Calculated properties

Calculations on CoRu3Si8 in R-3m with PET-OMat-S (machine-learned potential) yield a K0 of 166 GPa. Calculations on inverse perovskite lithium barium fluoride (+3% [110]/[001] shear strain) with MACE-MPA-0+D3(BJ) (machine-learned potential) (remark: without LO-TO splitting) yield an ω_max(Γ) of 383 cm-1. Calculations on TaV2C3 in P-6m2 with SevenNet-l3i5 (machine-learned potential) yield a mean atomic volume of 11.7 A^3/atom. Calculations on Bi2Te2S in R-3m with MACE-MPA-0+D3(BJ) (machine-learned potential) (remark: without LO-TO splitting) yield an ω_max(Γ) of 220 cm-1.